Computed values

La2Pt5Zn5 (space group Pmmm) by r2SCAN -> unit-cell edge length a 4.269 angstrom, b-axis lattice constant 5.361 angstrom, cell length c 9.526 angstrom
AgW₃ (space group No. 221), neutral tungsten vacancy defect (Vac(W)), 32-site supercell by PBEsol -> electronic density of states near the Fermi level (within about 0.4 eV) 0.641 states/eV per atom